We ran DFT-r2SCAN on the Σ67 (337)[1-10] symmetric tilt grain boundary in rock-salt TiN (remark: not checked against measurements) and found that its grain boundary energy is 2.689 J/m² and its excess volume per area is 0.57 Å.
When the Σ21 (4-21)[11-2] symmetric tilt grain boundary in CsCl-type NiAl is calculated with DFT-PBEsol (remark: not checked against measurements), the grain boundary energy is 1.162 J/m².
We ran DFT-r2SCAN on the Σ57 (871)[-111] symmetric tilt grain boundary in bcc W (remark: this method missed its lab check) and found that its grain boundary energy is 2.054 J/m² and its excess volume per area is 0.21 Å.
We ran RPBE on the β-Sn (334)[1-10] symmetric tilt grain boundary (remark: the same calculation in r2SCAN missed its lab check; a lower structure may exist; the boundary is a wide layer) and found that its grain boundary energy is 0.223 J/m².